First-principles data

harmonic transition-state theory on RPBE//rev-vdW-DF2 predicts that the reaction Ru(dmpd)* + O* → Ru(CH3C(CH2)CC(CH2)CH3)* + OH* on Ru(10-11) (dmpd: 2,4-dimethylpentadienyl) has a log10 of the forward reaction rate per site in s⁻¹ at unit coverages and 200 °C of -2.4, a log10 of the forward reaction rate per site in s⁻¹ at unit coverages and 300 °C of 0.4, a log10 of the forward reaction rate per site in s⁻¹ at unit coverages and 400 °C of 2.4 and a log10 of the reverse rate constant in s⁻¹ at 300 °C, per site at unit coverages of 5.8. harmonic transition-state theory on rev-vdW-DF2 gives the reaction Rh(Cp)* + H* → Rh* + CpH* on Rh(211) (remark: this method missed its lab check on barriers; only an estimate, as no saddle converged) a log10 of the forward reaction rate per site in s⁻¹ at unit coverages and 200 °C of 3.6, a log10 of the forward reaction rate per site in s⁻¹ at unit coverages and 300 °C of 5.2, a log10 of the forward reaction rate per site in s⁻¹ at unit coverages and 400 °C of 6.4 and a log10 of the reverse rate constant in s⁻¹ at 300 °C, per site at unit coverages of 10.1. harmonic transition-state theory on rev-vdW-DF2 predicts that the reaction Al(Me-amd)I2* → Al(Me-amd)I* + I* on Al-terminated θ-CuAl2(001) (Me-amd: N,N'-dimethylacetamidinate) (remark: this method missed its lab check on barriers) has a lg(k_fwd/s⁻¹) at 200 °C of 11.2, a lg(k_fwd/s⁻¹) at 300 °C of 11.5, a lg(k_fwd/s⁻¹) at 400 °C of 11.6, a log10 of the reverse rate constant in s⁻¹ at 300 °C, per site at unit coverages of 10.7 and a reactive sticking coefficient at 300 °C (log10) of 0.0. harmonic transition-state theory on rev-vdW-DF2 gives the reaction Zn(Me-amd)(C2H5)* → Zn(Me-amd)* + C2H5* on Ir(111) (Me-amd: N,N'-dimethylacetamidinate) (remark: this method missed its lab check on barriers; an earlier saddle may be higher) a lg(k_fwd/s⁻¹) at 200 °C of 9.1, a lg(k_fwd/s⁻¹) at 300 °C of 9.7, a lg(k_fwd/s⁻¹) at 400 °C of 10.1, a log10 of the reverse rate constant in s⁻¹ at 300 °C, per site at unit coverages of 5.4 and a reactive sticking coefficient at 300 °C (log10) of 0.0. harmonic transition-state theory on RPBE//rev-vdW-DF2 gives the reaction SiBr2I2* → SiBr2I* + I* on Si-terminated NbSi2(10-12) (remark: the reactant is unbound in this method, so this means little) a lg(k_fwd/s⁻¹) at 200 °C of 12.4, a lg(k_fwd/s⁻¹) at 300 °C of 12.5 and a lg(k_fwd/s⁻¹) at 400 °C of 12.5. harmonic transition-state theory on RPBE//rev-vdW-DF2 predicts that the reaction Me-amd* → CH3CNCH3* + CH3N* on Ni/Si-terminated NiSi(111) (Me-amd: N,N'-dimethylacetamidinate) has a lg(k_fwd/s⁻¹) at 200 °C of 6.8, a lg(k_fwd/s⁻¹) at 300 °C of 7.8, a lg(k_fwd/s⁻¹) at 400 °C of 8.6 and a log10 of the reverse rate constant in s⁻¹ at 300 °C, per site at unit coverages of 2.0. harmonic transition-state theory on RPBE//rev-vdW-DF2 predicts that the decomposition of surface-bound MoO2Br2 to surface-bound MoO2Br and Br on Mo(110) with 14.3 coadsorbed Zn atoms per nm² (cell cross-section 1.12 nm^2) (remark: the barrier may be far too high, as the path may not begin at the reactant's lowest pose; DFT didn't follow the whole path; may be too fast, as any rise to the separated fragments isn't counted) has a lg(k_fwd/s⁻¹) at 200 °C of 10.0, a lg(k_fwd/s⁻¹) at 300 °C of 10.5, a lg(k_fwd/s⁻¹) at 400 °C of 10.8 and a reactive sticking coefficient at 300 °C (log10) of -7.8. harmonic transition-state theory on optB88-vdW//rev-vdW-DF2 gives the reaction ZnCl2* → ZnCl* + Cl* on Cu(111) (remark: the same calculation in rev-vdW-DF2 missed its lab check on barriers; the saddle is mainly another motion than the bond's breaking) a lg(k_fwd/s⁻¹) at 200 °C of 12.0, a lg(k_fwd/s⁻¹) at 300 °C of 12.1, a lg(k_fwd/s⁻¹) at 400 °C of 12.1, a log10 of the reverse rate constant in s⁻¹ at 300 °C, per site at unit coverages of 9.8 and a reactive sticking coefficient at 300 °C (log10) of 0.0. harmonic transition-state theory on optB88-vdW//rev-vdW-DF2 gives the transfer of one hydrogen atom from adsorbed Mo(NH)Br3 to the Mo/N-terminated β-Mo2N(001) surface to leave adsorbed MoNBr3 (remark: the same calculation in rev-vdW-DF2 missed its lab check on barriers; the program warned about an electronic state) a lg(k_fwd/s⁻¹) at 200 °C of 3.6, a lg(k_fwd/s⁻¹) at 300 °C of 5.2 and a lg(k_fwd/s⁻¹) at 400 °C of 6.4. harmonic transition-state theory on RPBE//rev-vdW-DF2 predicts that the dissociation of adsorbed CH3OH into adsorbed CH2OH and H on W(110) has a lg(k_fwd/s⁻¹) at 200 °C of 3.8, a lg(k_fwd/s⁻¹) at 300 °C of 5.2, a lg(k_fwd/s⁻¹) at 400 °C of 6.2, a log10 of the reverse rate constant in s⁻¹ at 300 °C, per site at unit coverages of 1.9 and a reactive sticking coefficient at 300 °C (log10) of -8.6. harmonic transition-state theory on optB88-vdW//rev-vdW-DF2 gives N,N'-dimethylacetamidinate (Me-amd) dissociation Al(Me-amd)I2* → AlI2* + Me-amd* on Al/Sc-terminated Al3Sc(111) (Me-amd: N,N'-dimethylacetamidinate) (remark: the same calculation in rev-vdW-DF2 missed its lab check on barriers; an adsorbate has partly split; DFT didn't follow the whole path) a lg(k_fwd/s⁻¹) at 200 °C of 2.0, a lg(k_fwd/s⁻¹) at 300 °C of 3.6 and a lg(k_fwd/s⁻¹) at 400 °C of 4.8. harmonic transition-state theory on optB88-vdW//rev-vdW-DF2 gives surface decomposition of CHNH* to CNH* + H* on the Si termination of Mo3Si(110) (remark: the same calculation in rev-vdW-DF2 missed its lab check on barriers) a lg(k_fwd/s⁻¹) at 200 °C of 3.0, a lg(k_fwd/s⁻¹) at 300 °C of 4.9, a lg(k_fwd/s⁻¹) at 400 °C of 6.2 and a log10 of the reverse rate constant in s⁻¹ at 300 °C, per site at unit coverages of 8.0.